{"compound": "cubic Mn3Ni", "space_group": "Pm-3m", "method": "OFR2", "net magnetic moment μ [μB/atom]": 0.27}
{"compound": "monoclinic La2Cu2Tc3O10", "space_group": "P2_1/c", "method": "r2SCAN+U", "theoretical density [g/cc]": 6.43, "formation energy ΔEcp relative to the most competing phases [meV per atom]": 80, "Fermi-level density of states [per eV per atom]": 0.03}